Within HISS, a vacancy on an O site near the interface of SiO2 with polar-face 4H-SiC (structure model 3) (0.8 Å from interface 1 on the amorphous SiO2 side, Si-face (0001) 4H-SiC/SiO2 interface) (remark: one site in one model; a metastable level in HSE06; the same calculation in HSE06 missed its lab check) is found to have a Fermi level above the 4H-SiC VBM at which charge states +2 and +1 have equal formation energy of 0.92 eV.